Simulation summary

Calculations on Sc₄Pd₂Ag (space group R3̄m) with DFT (r2SCAN) yield an imaginary part of the interband dielectric function at 3 eV of 7.5 and an imaginary part of the interband dielectric function at 5 eV of 7.4. Calculations on C15 Laves phase CeMg₂ (space group Fd3̄m) with DFT (r2SCAN) yield an imaginary part of the interband dielectric function at 0.5 eV of 86, an imaginary part of the interband dielectric function at 0.75 eV of 64, an imaginary part of the interband dielectric function at 1 eV of 46, an imaginary part of the interband dielectric function at 1.25 eV of 31, an imaginary part of the interband dielectric function at 1.5 eV of 23 and an imaginary part of the interband dielectric function at 2 eV of 13. With r²SCAN+rVV10, we obtain for LaAsSe (space group I4/mmm) an imaginary part of the interband dielectric function at 3 eV of 3.6 and an imaginary part of the interband dielectric function at 5 eV of 9.1. Calculations on Pd₂PTe₂ (space group P6₃/mmc) with r²SCAN+rVV10 yield an imaginary part of the interband dielectric function at 0.5 eV of 133, an imaginary part of the interband dielectric function at 0.75 eV of 91, an imaginary part of the interband dielectric function at 1 eV of 52, an imaginary part of the interband dielectric function at 1.25 eV of 32, an imaginary part of the interband dielectric function at 1.5 eV of 20 and an imaginary part of the interband dielectric function at 2 eV of 20. With DFT (r2SCAN), we obtain for Sc₆Ir₅Zn (space group Immm) an imaginary part of the interband dielectric function at 3 eV of 8.2 and an imaginary part of the interband dielectric function at 5 eV of 16. With DFT (r2SCAN), we obtain for Pr₂Co₆Al₁₉ (space group C2/m) an imaginary part of the interband dielectric function at 3 eV of 20 and an imaginary part of the interband dielectric function at 5 eV of 12. With DFT (r2SCAN), we obtain for NiSnS (space group Pca2₁) an imaginary part of the interband dielectric function at 0.5 eV of 8.6, an imaginary part of the interband dielectric function at 0.75 eV of 12, an imaginary part of the interband dielectric function at 1 eV of 18, an imaginary part of the interband dielectric function at 1.25 eV of 18, an imaginary part of the interband dielectric function at 1.5 eV of 22 and an imaginary part of the interband dielectric function at 2 eV of 28. Calculations on Hf₄Zn₃Ga (space group Pmm2) with DFT (r2SCAN) yield an imaginary part of the interband dielectric function at 0.5 eV of 50, an imaginary part of the interband dielectric function at 0.75 eV of 29, an imaginary part of the interband dielectric function at 1 eV of 22, an imaginary part of the interband dielectric function at 1.25 eV of 18, an imaginary part of the interband dielectric function at 1.5 eV of 13 and an imaginary part of the interband dielectric function at 2 eV of 12. With DFT (r2SCAN), we obtain for Co₂BeGe (space group Fm3̄m) an imaginary part of the interband dielectric function at 3 eV of 10 and an imaginary part of the interband dielectric function at 5 eV of 9.1. With DFT (r2SCAN), we obtain for LaAuSi₃ (space group I4mm) an imaginary part of the interband dielectric function at 0.5 eV of 35, an imaginary part of the interband dielectric function at 0.75 eV of 36, an imaginary part of the interband dielectric function at 1 eV of 36, an imaginary part of the interband dielectric function at 1.25 eV of 35, an imaginary part of the interband dielectric function at 1.5 eV of 32 and an imaginary part of the interband dielectric function at 2 eV of 27. With DFT (r2SCAN), we obtain for Mg₄RhGa (space group C2/c) an imaginary part of the interband dielectric function at 3 eV of 8.8 and an imaginary part of the interband dielectric function at 5 eV of 3.0. Calculations on AgAu6Sn (space group Amm2) with DFT (r2SCAN) yield an imaginary part of the interband dielectric function at 0.5 eV of 114, an imaginary part of the interband dielectric function at 0.75 eV of 50, an imaginary part of the interband dielectric function at 1 eV of 37, an imaginary part of the interband dielectric function at 1.25 eV of 27, an imaginary part of the interband dielectric function at 1.5 eV of 15 and an imaginary part of the interband dielectric function at 2 eV of 9.2.